Within GGA-PBE, a (100)-oriented orthorhombic IrNiGe₂ surface in Pmn2₁, No. 31 (3.6 Å film) is found to have a calculated energy band gap of 0.00 eV.

Within GGA-PBE, a neutral Ge-on-Sn antisite in SnGe2SeTe2 in Cm (24-atom cell, from the pure elements) (remark: doubtful: it includes the strain energy of another functional's geometry) is found to have an E_form of 0.28 eV.

Within GGA-PBEsol, a (110)-oriented tetragonal Fe₃Co₂Ni surface in P4/mmm, No. 123 (4.1 Å film) (remark: doubtful: it includes the strain energy of another functional's geometry) is found to have a γ_surf of 2.63 J/m².

orthorhombic YSc₂N₃ in Pmmm, No. 47 was studied in r²SCAN, where its calculated energy band gap equals 0.42 eV.

A neutral Sb-on-Ni antisite in NiSbSe4 in P2/m (24-atom cell, from the pure elements) was studied in GGA-PBEsol, where its E_form equals 0.83 eV.

Rh6PbGe in P-6m2 was studied in GGA-PBE, where its mean density of states in a window of roughly ±0.4 eV centred on EF equals 0.965 states/eV per atom.

Within PET-OMat-S (machine-learned potential), orthorhombic K₂MnTe₂ in Ibam, No. 72 is found to have an E_f of -0.78 eV/atom.

Sb_{Si} (site 1 of 5) in monoclinic SnSi₅Ge₅C in Pm, No. 6 (1 in 10) was studied in GGA-PBE (remark: doubtful: it includes the strain energy of another functional's geometry), where its energy of substitution equals -0.35 eV.